DFT results

formula; symmetry; case; theory; remark; result
Tl2PbHfS4; C2/c; neutral Hf interstitial, 32-atom cell, from the pure elements; GGA-PBEsol; -; E_f 1.6 eV
LaN2; C2/c; (010) surface, 8.2 Å film; r2SCAN+SOC; -; WF 2.3 eV
PtSSe; R-3m, #166; 2D form, 2-layer slab; optB88-vdW; -; VBM depth below vacuum 6.1 eV
L10 PdCd(110) surface; -; film 10.6 angstroms in thickness; r²SCAN; -; calculated band gap 0.0 eV
Y3Sc2In2N7; R3m; Ti substituting for Y (site 1 of 3), 1 in 9; r2SCAN-L; doubtful: it includes the strain energy of another functional's geometry; substitution energy E_sub 0.8 eV
LaYAl2(110) surface; P4/mmm, #123; film 10.3 angstroms in thickness; HSE06; -; calculated band gap 0.0 eV
Y6GaAs2(10-10) surface; P-62m, #189; film 20.3 angstroms in thickness; optB88-vdW; doubtful: it includes the strain energy of another functional's geometry; surface formation energy 0.9 J/m²
CaZn3Ta4N4O8; P-42m, #111; -; MACE-MPA-0+D3(BJ) (machine-learned potential); doubtful: the cell and its end members may not have kept one structure; alloy formation enthalpy from the I4/mcm parent compounds CaTaNO2 and ZnTaNO2 5.561 meV atom⁻¹
Sr2Ag4ZnAl3; P-4m2, #115; neutral V_Al center (5-fold site), periodic cell with 40 atoms; LDA; -; DOS within ~0.4 eV of EF 0.527 states/eV per atom
Y3Sc2InN6(010) surface; Cmmm, #65; film 14.2 angstroms in thickness; GGA-PBEsol; -; E_vac − E_CBM 3.2 eV
InGa3BP5; R3m; -; GGA-PBEsol; -; "stiffness matrix element C44 43.99 GPa; VRH Poisson's ratio 0.265; empirically predicted hardness HV 7.324 GPa; longitudinal sound speed in the polycrystalline material 6.009 km s⁻¹; transverse wave speed cT in a polycrystalline solid 3.398 km s⁻¹; Debye characteristic temperature from elastic data 419.0 K"
Ca2MgO3; P-3m1, #164; Ga_Mg center, 1-in-4 replacement; r2SCAN+SOC; -; "net μ_spin per cell 0.993 μB; highest spin magnetic moment among all atomic sites 0.388 μB; maximum on-site orbital magnetic moment (absolute value) 0.000 μB"
Ca2LaN2; C2/m, #12; -; vdW-DF-cx; -; calculated band gap 0.0 eV
IrPtGe4; -; (110) film, about 8 Å thick; r²SCAN; -; WF 4.9 eV
Ti4Si5Ge3; Cm; -; SG4; -; alloy formation enthalpy from the Cmcm parent compounds TiSi2 and TiGe2 16.82 meV atom⁻¹
Rb2CaThSe4; P2/m; Gd substituting for Th, 1 in 4; SevenNet-0 (machine-learned potential); -; substitution energy E_sub 0.6 eV